Computed values

DFT-r2SCAN predicts that Zn2SnGeP4 [I-4] (+1.2% shear, axes [100] and [001]) has a static permittivity of 12.6.

PBEsol+D3(BJ)-ATM predicts that Rb2Mg2H4ClF [I4/mmm] has a static permittivity of 10.9.